Simulation summary

| compound | space group | method | remark | result |
|---|---|---|---|---|
| Au2 B2 S3 Se1 | C2 | DFT-HSE06 | - | electronic part of the relative permittivity (εel) 8.43; optical index n 2.90; birefringence 0.285; reflectance in the transparent region below the gap 0.238; high-frequency polarizability α∞ 22.8 Å³ per formula unit |
| erniggliite (Tl2SnAs2S6) | - | DFT-HSE06 | - | electronic part of the relative permittivity (εel) 7.24; optical index n 2.69; birefringence 0.223; reflectance in the transparent region below the gap 0.210; high-frequency polarizability α∞ 44.6 Å³ per formula unit |
| Bi1 Ga1 Mg2 O6 | R3 | DFT-HSE06 | - | electronic part of the relative permittivity (εel) 4.25; optical index n 2.06; birefringence 0.004; reflectance in the transparent region below the gap 0.120; high-frequency polarizability α∞ 13.6 Å³ per formula unit |
| AgSiP | R3m | DFT-HSE06 | - | electronic part of the relative permittivity (εel) 10.7; optical index n 3.27; birefringence 0.165; reflectance in the transparent region below the gap 0.283; high-frequency polarizability α∞ 11.3 Å³ per formula unit |
| BiGa2O2(AsO4) | C2/c | DFT-r2SCAN | has imaginary modes | electronic part of the relative permittivity (εel) 4.21; optical index n 2.05; birefringence 0.174; reflectance in the transparent region below the gap 0.119; high-frequency polarizability α∞ 17.3 Å³ per formula unit; maximum polar-mode LO frequency ωLO 831 cm^-1 |
| SrCaZr2O6 | Cmmm | DFT-HSE06 | - | electronic part of the relative permittivity (εel) 4.02; optical index n 2.00; birefringence 0.022; reflectance in the transparent region below the gap 0.112; high-frequency polarizability α∞ 16.3 Å³ per formula unit |
| WSi2O6 | C2/c | DFT-HSE06 | - | electronic part of the relative permittivity (εel) 3.25; optical index n 1.80; birefringence 0.006; reflectance in the transparent region below the gap 0.082; high-frequency polarizability α∞ 11.4 Å³ per formula unit |
| Mn1 O6 Sb1 Zn2 | P1 | r2SCAN+U and HSE06 | - | electronic part of the relative permittivity (εel) 4.49; ε0 − ε∞ 10.7; optical index n 2.12; birefringence 0.152; reflectance in the transparent region below the gap 0.129; high-frequency polarizability α∞ 13.8 Å³ per formula unit |